Crystal  Space group  Functional  Result
C4CrTi3  P6_3/mmc  r²SCAN  G-modulus 197 GPa; E-modulus 474 GPa
BPd39Sc7SiSn8  Imm2  r²SCAN  V/N 17.0 Å³ per atom